Calculated properties

A (11-20)-oriented surface of hexagonal Al1 Ti1 (No. 187) (4.3 Å thin film) was studied in GGA-PBEsol, where its average distance from each atom to its closest neighbor equals 2.705 angstrom, its film thickness t from the outermost nuclear positions equals 2.751 angstrom and its minimum atomic pair distance r_min equals 2.614 angstrom.

A (11-20)-oriented surface of rhombohedral C1 N1 Zr2 (No. 166) (8.2 Å thin film) was studied in GGA-PBEsol, where its average distance from each atom to its closest neighbor equals 2.202 angstrom, its film thickness t from the outermost nuclear positions equals 6.472 angstrom and its minimum atomic pair distance r_min equals 2.156 angstrom.

A (100)-oriented surface of tetragonal La1 O1 Sb1 Zn1 (No. 129) (6.3 Å thin film) was studied in r2SCAN meta-GGA, where its average distance from each atom to its closest neighbor equals 2.459 angstrom, its film thickness t from the outermost nuclear positions equals 4.788 angstrom and its minimum atomic pair distance r_min equals 2.248 angstrom.

A (001)-oriented surface of fcc Co (8.8 Å thin film) was studied in GGA-PBE, where its average distance from each atom to its closest neighbor equals 2.452 angstrom, its film thickness t from the outermost nuclear positions equals 6.939 angstrom and its minimum atomic pair distance r_min equals 2.443 angstrom.

A (11-20)-oriented surface of rhombohedral Ag1 Hf2 N3 (No. 166) (4.9 Å thin film) was studied in GGA-PBEsol, where its average distance from each atom to its closest neighbor equals 2.060 angstrom, its film thickness t from the outermost nuclear positions equals 3.286 angstrom and its minimum atomic pair distance r_min equals 2.007 angstrom.

Within PBE+D3(BJ), an ultrathin sheet of rhombohedral ordered InSe₀.₅S₀.₅ (No. 160) (2L) is found to have an average distance from each atom to its closest neighbor of 2.593 angstrom, an out-of-plane distance between the outermost atoms of 13.46 angstrom and an average layer-to-layer distance of 8.187 angstrom.

The (010) surface of lautite (CuAsS) (Pnma) (5.7 Å film) was studied in GGA-PBE, where its average distance from each atom to its closest neighbor equals 2.217 angstrom, its film thickness t from the outermost nuclear positions equals 4.089 angstrom and its minimum atomic pair distance r_min equals 2.166 angstrom.

Within GGA-PBEsol, a (101)-oriented surface of tetragonal I1 S4 Ti2 Y1 (No. 123) (12.4 Å thin film) is found to have an average distance from each atom to its closest neighbor of 2.402 angstrom, a film thickness t from the outermost nuclear positions of 11.44 angstrom and a minimum atomic pair distance r_min of 2.178 angstrom.

A (11-20)-oriented surface of rhombohedral Pb1 S1 Se1 Sn1 (No. 160) (6.4 Å thin film) was studied in GGA-PBE, where its average distance from each atom to its closest neighbor equals 2.655 angstrom, its film thickness t from the outermost nuclear positions equals 4.197 angstrom and its minimum atomic pair distance r_min equals 2.543 angstrom.

A (110)-oriented surface of C11b Cr₂Al (No. 139) (10.3 Å thin film) was studied in GGA-PBEsol (remark: doubtful), where its average distance from each atom to its closest neighbor equals 2.358 angstrom, its film thickness t from the outermost nuclear positions equals 8.697 angstrom and its minimum atomic pair distance r_min equals 2.213 angstrom.

Within GGA-PBEsol, a (001)-oriented surface of MnP-type WP (12.5 Å thin film) is found to have an average distance from each atom to its closest neighbor of 2.444 angstrom, a film thickness t from the outermost nuclear positions of 11.53 angstrom and a minimum atomic pair distance r_min of 2.409 angstrom.

A (100)-oriented surface of tetragonal O6 Sn1 Sr2 Ti1 (No. 87) (8.4 Å thin film) was studied in GGA-PBEsol, where its average distance from each atom to its closest neighbor equals 2.039 angstrom, its film thickness t from the outermost nuclear positions equals 7.805 angstrom and its minimum atomic pair distance r_min equals 1.756 angstrom.

A (11-20)-oriented surface of trigonal ordered Mg₀.₇₅Zn₀.₂₅O (No. 156) (6.6 Å thin film) was studied in GGA-PBE, where its average distance from each atom to its closest neighbor equals 1.927 angstrom, its film thickness t from the outermost nuclear positions equals 4.944 angstrom and its minimum atomic pair distance r_min equals 1.882 angstrom.

The (110) surface of MnAu2Al (Fm-3m) (6.8 Å film) was studied in GGA-PBE, where its average distance from each atom to its closest neighbor equals 2.756 angstrom, its film thickness t from the outermost nuclear positions equals 4.721 angstrom and its minimum atomic pair distance r_min equals 2.739 angstrom.

Within rVV10, an ultrathin sheet of 1T-TiSSe (5L) is found to have an average distance from each atom to its closest neighbor of 2.486 angstrom, an out-of-plane distance between the outermost atoms of 26.80 angstrom and an average layer-to-layer distance of 5.954 angstrom.

A (001)-oriented surface of galena (PbS) (11.9 Å thin film) was studied in r2SCAN meta-GGA, where its average distance from each atom to its closest neighbor equals 2.705 angstrom, its film thickness t from the outermost nuclear positions equals 8.976 angstrom and its minimum atomic pair distance r_min equals 2.701 angstrom.

Within PBE+D3(BJ), an ultrathin sheet of tetragonal Cu1 O2 Sn1 (No. 99) (2L) is found to have an average distance from each atom to its closest neighbor of 2.023 angstrom, an out-of-plane distance between the outermost atoms of 5.943 angstrom and an average layer-to-layer distance of 4.386 angstrom.

Within GGA-PBE, the (10-10) surface of HfNbAlC (P-3m1) (13.9 Å film) is found to have an average distance from each atom to its closest neighbor of 2.355 angstrom, a film thickness t from the outermost nuclear positions of 12.64 angstrom and a minimum atomic pair distance r_min of 2.128 angstrom.

Within GGA-PBEsol, the (100) surface of RbHg2 (Imma) (5.3 Å film) is found to have an average distance from each atom to its closest neighbor of 3.208 angstrom, a film thickness t from the outermost nuclear positions of 2.979 angstrom and a minimum atomic pair distance r_min of 2.974 angstrom.

Within GGA-PBEsol, a (11-20)-oriented surface of trigonal Al1 As1 Ga1 N1 (No. 156) (3.5 Å thin film) is found to have an average distance from each atom to its closest neighbor of 1.957 angstrom, a film thickness t from the outermost nuclear positions of 2.948 angstrom and a minimum atomic pair distance r_min of 1.788 angstrom.

Within r2SCAN meta-GGA, a (001)-oriented surface of NaCl-type ThSb (12.6 Å thin film) is found to have an average distance from each atom to its closest neighbor of 3.154 angstrom, a film thickness t from the outermost nuclear positions of 10.06 angstrom and a minimum atomic pair distance r_min of 3.096 angstrom.

A (010)-oriented surface of orthorhombic ordered Sc₀.₆In₀.₄N (No. 71) (4.6 Å thin film) was studied in GGA-PBEsol, where its average distance from each atom to its closest neighbor equals 2.178 angstrom, its film thickness t from the outermost nuclear positions equals 2.383 angstrom and its minimum atomic pair distance r_min equals 2.089 angstrom.

A (11-20)-oriented surface of rhombohedral In1 Tl1 (No. 166) (7.0 Å thin film) was studied in GGA-PBE, where its average distance from each atom to its closest neighbor equals 3.236 angstrom, its film thickness t from the outermost nuclear positions equals 5.623 angstrom and its minimum atomic pair distance r_min equals 3.130 angstrom.

The (11-20) surface of Ga2Al3As4Sb (R3m) (8.1 Å film) was studied in GGA-PBEsol, where its average distance from each atom to its closest neighbor equals 2.457 angstrom, its film thickness t from the outermost nuclear positions equals 7.252 angstrom and its minimum atomic pair distance r_min equals 2.424 angstrom.

The (001) surface of RuRh (C2/m) (8.2 Å film) was studied in r2SCAN meta-GGA, where its average distance from each atom to its closest neighbor equals 2.587 angstrom, its film thickness t from the outermost nuclear positions equals 6.425 angstrom and its minimum atomic pair distance r_min equals 2.585 angstrom.

An ultrathin sheet of monoclinic Cd2 P1 S6 Sb1 (No. 8) (1 ML) was studied in PBE+D3(BJ), where its average distance from each atom to its closest neighbor equals 2.303 angstrom, its out-of-plane distance between the outermost atoms equals 3.539 angstrom and its unit-cell edge length a equals 6.345 angstrom.

Within GGA-PBE, the (10-10) surface of LiC6 (P6/mmm) (7.5 Å film) is found to have an average distance from each atom to its closest neighbor of 1.489 angstrom, a film thickness t from the outermost nuclear positions of 6.129 angstrom and a minimum atomic pair distance r_min of 1.298 angstrom.

Within GGA-PBE, a (11-20)-oriented surface of rhombohedral Co1 Pd1 (No. 166) (8.0 Å thin film) is found to have an average distance from each atom to its closest neighbor of 2.511 angstrom, a film thickness t from the outermost nuclear positions of 6.862 angstrom and a minimum atomic pair distance r_min of 2.386 angstrom.

Within GGA-PBE, a (11-20)-oriented surface of rhombohedral Bi (11.5 Å thin film) is found to have an average distance from each atom to its closest neighbor of 3.007 angstrom, a film thickness t from the outermost nuclear positions of 8.799 angstrom and a minimum atomic pair distance r_min of 2.933 angstrom.

A (010)-oriented surface of orthorhombic Ca₂Ge (7.2 Å thin film) was studied in r2SCAN meta-GGA, where its average distance from each atom to its closest neighbor equals 2.897 angstrom, its film thickness t from the outermost nuclear positions equals 5.833 angstrom and its minimum atomic pair distance r_min equals 2.856 angstrom.

Within GGA-PBE, a (101)-oriented surface of tetragonal Ca1 Fe2 P2 (No. 139) (3.6 Å thin film) (remark: doubtful) is found to have an average distance from each atom to its closest neighbor of 2.308 angstrom, a film thickness t from the outermost nuclear positions of 2.579 angstrom and a minimum atomic pair distance r_min of 2.147 angstrom.

A (110)-oriented film of Co1 Hf1 (~9 Å thick, outermost Hf replaced by Be) was studied in GGA-PBEsol, where its average distance from each atom to its closest neighbor equals 2.310 angstrom, its out-of-plane distance between the outermost atoms equals 5.806 angstrom and its separation between a replacement atom and the closest atom in the rest of the thin film equals 2.242 angstrom.